Computed values

Q: What does r2SCAN give for Ce4ThN5 [I4/m]?
A: The magnetic moment at the Ce site is 0.65 Bohr magnetons and the magnetic moment at the Th site is 0.03 Bohr magnetons.

Q: What does r2SCAN give for intermetallic MnZn₃ [P6₃/mmc]?
A: The Drude plasma frequency is 6.89 eV, the root-mean-square Fermi velocity is 7.99 ×10⁵ m/s, the resistivity–mean free path product (ρλ) is 9.77 ×10⁻¹⁶ Ω m², the minimum unscreened plasma frequency is 6.80 eV, the largest intraband plasma frequency is 7.08 eV and the ρλ product along the best axis is 8.81 ×10⁻¹⁶ Ω m².